At the PBEsol level, MnNi₁₄Sn (P4/mmm, No. 123) shows a net magnetization of 0.6 μ_B/atom.
According to LDA, CuCoC₄N₄Se₄ (I4̄, No. 82) has a calculated band gap of 0.0 eV.
According to r2SCAN, NbCd₃ (Pm3̄m, No. 221) has a ΔHf of 0.1 eV/atom.
According to HSE03, Ag5Al2 (I4/mmm) (at 7.5 GPa) has a calculated band gap of 0.0 eV.
At the HSE06 level, VSi (P213) shows a Poisson's ratio from the Hill-averaged bulk and shear moduli of 0.353, a longitudinal sound speed in the polycrystalline material of 7.536 km s⁻¹, a vt (polycrystal) of 3.596 km s⁻¹ and a ΘD (elastic) of 513.7 K.
According to PBEsol, MgGa2O4 (Pnma) has a calculated smallest direct gap of 3.046 eV.
At the RPA@r²SCAN level, Ti₃Cr₂ (I4/mmm, No. 139) shows a ΔHf of 0.1 eV/atom.
At the PET-OMat-S (machine-learned potential) level, Ru₂AgCu₃ (Amm2, No. 38) (+3% [001] uniaxial strain) shows a cell volume per atom of 14 Å3/atom.
According to LDA, NiAs-type palladium monotelluride has a calculated band gap of 0.0 eV. Measurements on PdTe (P63/mmc) find a band gap of 0 eV (NiAs type, a metal, no gap).
At the PET-OMAD-S (machine-learned potential) level, Al5As4Sb (R-3m) shows an isotropic shear modulus μ (Hill approximation) of 35.12 GPa, a Hill Young's modulus EH of 91.06 GPa, an elastic stiffness coefficient c11 of 123.0 GPa, an elastic stiffness coefficient c12 of 51.02 GPa, an elastic stiffness coefficient c13 of 52.34 GPa and an elastic stiffness coefficient c33 of 114.2 GPa.
At the r2SCAN level, PtPdCdIn (Pmmm, No. 47) shows a crystallographic density Dx of 12.64 g/cm3, an average nearest-neighbor distance of 2.828 Å, a lattice parameter a of 3.588 Å, a b-axis lattice constant of 4.373 Å, a lattice parameter c of 4.426 Å and a ⟨d⟩ from the Cd site to its 12 NNs of 2.929 Å.
At the PBE0 level, Mg3HgN2O (P4/mmm) shows a cell volume per atom of 12 Å3/atom.
At the PET-MAD-S 1.6 (machine-learned potential) level, CaTcF₆ (P312, No. 149) shows a frequency of the lowest Γ-point optical mode (negative values denote imaginary frequencies) of 65.79 cm-1.
At the rVV10 level, InSbSe₄ (P2/m, No. 10) shows a cell volume per atom of 26 Å3/atom.
At the r2SCAN level, Ta₃Cd₂ (I4/mmm, No. 139) shows an electronic density of states near the Fermi level (within about 0.2 eV) of 0.464 states/eV per atom.
According to PET-OMat-S+D3(BJ) (machine-learned potential), Mg₂Ga₂S₅ (P3̄m1, No. 164) (biaxial ε∥ = +1%, (0001) plane) has a cell volume per atom of 20 Å3/atom.